Computed values

- bare Rh(111) slab, surface Rh atom (bonded to H and 9 Rh; level with the adsorbate-free surface's top heavy atom) beside the adsorbed product of the step SiH2Cl* → SiH2* + Cl* (earlier: SiH2Cl2 dissociates at its bond to Cl), areal coverage of 1.01 per square nanometer: r2SCAN ΔSCF on r2SCAN+rVV10 geometries (remark: its lab check passed, but had no case like this; the product may have lower forms) BE(Rh 3d5/2) relative to the Fermi edge with single-line experimental calibration 306.64 eV, Rh 3d5/2 CLS relative to the substrate component -0.58 eV, initial-state contribution to the Rh 3d5/2 core-level shift relative to the substrate peak -0.63 eV, final-state term of ΔEB(Rh 3d5/2) relative to the substrate peak 0.05 eV